First-principles data

Task: estimate the rev-vdW-DF2 result for Ta(CH3)3(NH2)Cl2 on N-terminated ε-TaN(10-11) (remark: a bond is so stretched that an adsorbate may be little more than its pieces; a pose with a barely broken bond is lower; some starts fell apart, so it may be short-lived).
Answer: r_max(Ta–C), adsorbate-internal bonds 2.26 angstrom